Calculated properties

At the r2SCAN+rVV10 level, N adatom on a bare Al(111) slab (adsorbate surface density 0.91 × 10¹⁸ m⁻²) shows a work function change on adsorption of 0.07 eV and a magnitude of the adsorbate's Hirshfeld spin moment of 0.00 μB.